Crystal & Functional & Remark & Result \\
\hline
amorphous As29Ga18S53 & r²SCAN+rVV10 & a learned potential made the glass & specific heat capacity in the harmonic approximation at 500 K 0.469 kJ/(kg K); specific heat capacity in the harmonic approximation at 600 K 0.474 kJ/(kg K) \\
amorphous Si52Sr35Al13 oxide & r²SCAN+rVV10 & a learned potential made the glass & specific heat capacity in the harmonic approximation at 500 K 0.722 kJ/(kg K); specific heat capacity in the harmonic approximation at 600 K 0.758 kJ/(kg K) \\
amorphous Hf$_{0.76}$La$_{0.16}$Si$_{0.08}$O$_x$N$_y$ (N/(N+O) = 0.44) & r²SCAN+rVV10 & a learned potential made the glass & specific heat capacity in the harmonic approximation at 500 K 0.311 kJ/(kg K); specific heat capacity in the harmonic approximation at 600 K 0.321 kJ/(kg K) \\
amorphous Al$_{0.8}$Li$_{0.2}$O$_{1.3}$ & r²SCAN+rVV10 & a learned potential made the glass & specific heat capacity in the harmonic approximation at 100 K 0.249 kJ/(kg K); specific heat capacity in the harmonic approximation at 150 K 0.439 kJ/(kg K); specific heat capacity in the harmonic approximation at 200 K 0.608 kJ/(kg K); specific heat capacity in the harmonic approximation at 250 K 0.746 kJ/(kg K); specific heat capacity in the harmonic approximation at 300 K 0.855 kJ/(kg K); specific heat capacity in the harmonic approximation at 400 K 1.00 kJ/(kg K) \\
amorphous Si$_{0.89}$La$_{0.11}$O$_x$N$_y$ (N/(N+O) = 0.65) & r²SCAN+rVV10 & a learned potential made the glass & specific heat capacity in the harmonic approximation at 500 K 0.782 kJ/(kg K); specific heat capacity in the harmonic approximation at 600 K 0.835 kJ/(kg K) \\
amorphous Hf$_{0.5}$Al$_{0.25}$La$_{0.25}$O$_x$N$_y$ (N/(N+O) = 0.11) & r²SCAN+rVV10 & a learned potential made the glass & specific heat capacity in the harmonic approximation at 100 K 0.136 kJ/(kg K); specific heat capacity in the harmonic approximation at 150 K 0.200 kJ/(kg K); specific heat capacity in the harmonic approximation at 200 K 0.251 kJ/(kg K); specific heat capacity in the harmonic approximation at 250 K 0.290 kJ/(kg K); specific heat capacity in the harmonic approximation at 300 K 0.318 kJ/(kg K); specific heat capacity in the harmonic approximation at 400 K 0.355 kJ/(kg K) \\
amorphous Co$_{27}$Ta$_{15}$W$_{58}$ & DFT (r2SCAN) & a learned potential made the glass & specific heat capacity in the harmonic approximation at 100 K 0.114 kJ/(kg K); specific heat capacity in the harmonic approximation at 150 K 0.139 kJ/(kg K); specific heat capacity in the harmonic approximation at 200 K 0.150 kJ/(kg K); specific heat capacity in the harmonic approximation at 250 K 0.155 kJ/(kg K); specific heat capacity in the harmonic approximation at 300 K 0.159 kJ/(kg K); specific heat capacity in the harmonic approximation at 400 K 0.162 kJ/(kg K) \\
amorphous Al$_{0.68}$Hf$_{0.2}$Nb$_{0.12}$O$_{1.72}$ & r²SCAN+rVV10 & a learned potential made the glass & specific heat capacity in the harmonic approximation at 100 K 0.163 kJ/(kg K); specific heat capacity in the harmonic approximation at 150 K 0.271 kJ/(kg K); specific heat capacity in the harmonic approximation at 200 K 0.365 kJ/(kg K); specific heat capacity in the harmonic approximation at 250 K 0.440 kJ/(kg K); specific heat capacity in the harmonic approximation at 300 K 0.498 kJ/(kg K); specific heat capacity in the harmonic approximation at 400 K 0.576 kJ/(kg K) \\
amorphous Sn55In39W6 oxide & r²SCAN+rVV10 & a learned potential made the glass & specific heat capacity in the harmonic approximation at 500 K 0.424 kJ/(kg K); specific heat capacity in the harmonic approximation at 600 K 0.438 kJ/(kg K) \\
amorphous Zr$_{0.47}$La$_{0.28}$Y$_{0.25}$O$_{1.735}$ & r²SCAN+rVV10 & a learned potential made the glass & specific heat capacity in the harmonic approximation at 100 K 0.177 kJ/(kg K); specific heat capacity in the harmonic approximation at 150 K 0.268 kJ/(kg K); specific heat capacity in the harmonic approximation at 200 K 0.334 kJ/(kg K); specific heat capacity in the harmonic approximation at 250 K 0.380 kJ/(kg K); specific heat capacity in the harmonic approximation at 300 K 0.413 kJ/(kg K); specific heat capacity in the harmonic approximation at 400 K 0.452 kJ/(kg K) \\
amorphous Si (density 2.285 g/cm³) & r²SCAN+rVV10 & a learned potential made the glass & specific heat capacity in the harmonic approximation at 100 K 0.296 kJ/(kg K); specific heat capacity in the harmonic approximation at 150 K 0.463 kJ/(kg K); specific heat capacity in the harmonic approximation at 200 K 0.585 kJ/(kg K); specific heat capacity in the harmonic approximation at 250 K 0.667 kJ/(kg K); specific heat capacity in the harmonic approximation at 300 K 0.722 kJ/(kg K); specific heat capacity in the harmonic approximation at 400 K 0.787 kJ/(kg K) \\
amorphous Si61Zr39 oxide & r²SCAN+rVV10 & a learned potential made the glass & specific heat capacity in the harmonic approximation at 500 K 0.728 kJ/(kg K); specific heat capacity in the harmonic approximation at 600 K 0.767 kJ/(kg K) \\
amorphous La$_{0.41}$Ti$_{0.32}$Hf$_{0.27}$O$_{1.795}$ & r²SCAN+rVV10 & a learned potential made the glass & specific heat capacity in the harmonic approximation at 100 K 0.161 kJ/(kg K); specific heat capacity in the harmonic approximation at 150 K 0.236 kJ/(kg K); specific heat capacity in the harmonic approximation at 200 K 0.293 kJ/(kg K); specific heat capacity in the harmonic approximation at 250 K 0.334 kJ/(kg K); specific heat capacity in the harmonic approximation at 300 K 0.364 kJ/(kg K); specific heat capacity in the harmonic approximation at 400 K 0.401 kJ/(kg K) \\
amorphous Y$_{0.7}$Al$_{0.11}$Zr$_{0.1}$Hf$_{0.09}$O$_x$N$_y$ (N/(N+O) = 0.12) & r²SCAN+rVV10 & a learned potential made the glass & specific heat capacity in the harmonic approximation at 500 K 0.496 kJ/(kg K); specific heat capacity in the harmonic approximation at 600 K 0.511 kJ/(kg K) \\
amorphous Si37La36Hf27 oxide & r²SCAN+rVV10 & a learned potential made the glass & specific heat capacity in the harmonic approximation at 500 K 0.441 kJ/(kg K); specific heat capacity in the harmonic approximation at 600 K 0.459 kJ/(kg K) \\
amorphous In$_{11}$Sb$_{34}$Te$_{55}$ & r²SCAN+rVV10 & a learned potential made the glass & specific heat capacity in the harmonic approximation at 100 K 0.169 kJ/(kg K); specific heat capacity in the harmonic approximation at 150 K 0.185 kJ/(kg K); specific heat capacity in the harmonic approximation at 200 K 0.192 kJ/(kg K); specific heat capacity in the harmonic approximation at 250 K 0.195 kJ/(kg K); specific heat capacity in the harmonic approximation at 300 K 0.197 kJ/(kg K); specific heat capacity in the harmonic approximation at 400 K 0.198 kJ/(kg K) \\
amorphous As22Ga18S60 & r²SCAN+rVV10 & a learned potential made the glass & specific heat capacity in the harmonic approximation at 100 K 0.278 kJ/(kg K); specific heat capacity in the harmonic approximation at 150 K 0.364 kJ/(kg K); specific heat capacity in the harmonic approximation at 200 K 0.415 kJ/(kg K); specific heat capacity in the harmonic approximation at 250 K 0.446 kJ/(kg K); specific heat capacity in the harmonic approximation at 300 K 0.465 kJ/(kg K); specific heat capacity in the harmonic approximation at 400 K 0.486 kJ/(kg K) \\
amorphous Fe$_{76}$Ta$_{13}$W$_{11}$ & DFT (r2SCAN) & a learned potential made the glass & specific heat capacity in the harmonic approximation at 100 K 0.169 kJ/(kg K); specific heat capacity in the harmonic approximation at 150 K 0.221 kJ/(kg K); specific heat capacity in the harmonic approximation at 200 K 0.248 kJ/(kg K); specific heat capacity in the harmonic approximation at 250 K 0.262 kJ/(kg K); specific heat capacity in the harmonic approximation at 300 K 0.270 kJ/(kg K); specific heat capacity in the harmonic approximation at 400 K 0.279 kJ/(kg K) \\
amorphous Hf$_{0.6}$W$_{0.4}$O$_{2.4}$ & r²SCAN+rVV10 & a learned potential made the glass; the cells have voids & specific heat capacity in the harmonic approximation at 500 K 0.340 kJ/(kg K); specific heat capacity in the harmonic approximation at 600 K 0.352 kJ/(kg K) \\
amorphous Hf73Si27 oxynitride with 48% N & r²SCAN+rVV10 & a learned potential made the glass & specific heat capacity in the harmonic approximation at 500 K 0.346 kJ/(kg K); specific heat capacity in the harmonic approximation at 600 K 0.361 kJ/(kg K) \\
amorphous As$_{40}$Ge$_{18}$Se$_{42}$ & r²SCAN+rVV10 & a learned potential made the glass & specific heat capacity in the harmonic approximation at 100 K 0.219 kJ/(kg K); specific heat capacity in the harmonic approximation at 150 K 0.267 kJ/(kg K); specific heat capacity in the harmonic approximation at 200 K 0.290 kJ/(kg K); specific heat capacity in the harmonic approximation at 250 K 0.302 kJ/(kg K); specific heat capacity in the harmonic approximation at 300 K 0.309 kJ/(kg K); specific heat capacity in the harmonic approximation at 400 K 0.317 kJ/(kg K) \\
amorphous Ge10P5Se78Te7 & r²SCAN+rVV10 & a learned potential made the glass & specific heat capacity in the harmonic approximation at 500 K 0.308 kJ/(kg K); specific heat capacity in the harmonic approximation at 600 K 0.310 kJ/(kg K) \\
amorphous Si$_{0.57}$B$_{0.43}$ (density 2.171 g/cm³) & r²SCAN+rVV10 & a learned potential made the glass & specific heat capacity in the harmonic approximation at 100 K 0.289 kJ/(kg K); specific heat capacity in the harmonic approximation at 150 K 0.487 kJ/(kg K); specific heat capacity in the harmonic approximation at 200 K 0.645 kJ/(kg K); specific heat capacity in the harmonic approximation at 250 K 0.765 kJ/(kg K); specific heat capacity in the harmonic approximation at 300 K 0.855 kJ/(kg K); specific heat capacity in the harmonic approximation at 400 K 0.974 kJ/(kg K) \\
amorphous In$_{0.73}$Si$_{0.27}$O$_{1.635}$ & r²SCAN+rVV10 & a learned potential made the glass & specific heat capacity in the harmonic approximation at 100 K 0.180 kJ/(kg K); specific heat capacity in the harmonic approximation at 150 K 0.261 kJ/(kg K); specific heat capacity in the harmonic approximation at 200 K 0.324 kJ/(kg K); specific heat capacity in the harmonic approximation at 250 K 0.372 kJ/(kg K); specific heat capacity in the harmonic approximation at 300 K 0.409 kJ/(kg K); specific heat capacity in the harmonic approximation at 400 K 0.458 kJ/(kg K) \\